{"compound": "M-phase (P21/c) HfO2 (011) film with 4 layers of metal ions and vacuum on both sides", "system": "bare", "method": "PBEsol on r²SCAN+rVV10 geometries", "remark": "not checked against measurements", "surface energy (mean of both faces) [J/m2]": 1.56, "energy relative to the bulk monoclinic (P21/c) phase [meV per cation]": 909.9, "magnitude of the difference between its faces' vacuum levels [eV]": 0.00}
{"compound": "a free-standing (001) film of 6 cation layers cut from monoclinic (P21/c) Hf0.5Zr0.5O2", "system": "Hf and Zr in alternate planes, at -3% biaxial strain, bare", "method": "HSE06 on r²SCAN+rVV10 geometries", "remark": "not checked against measurements", "surface energy (mean of both faces, relative to the equally strained crystal) [J/m2]": 1.39, "energy relative to the bulk monoclinic (P21/c) phase without strain [meV per cation]": 441.7, "energy of the equally strained crystal that it was cut from relative to the bulk monoclinic (P21/c) phase without strain [meV per cation]": 79.2, "magnitude of the difference between its faces' vacuum levels [eV]": 0.10}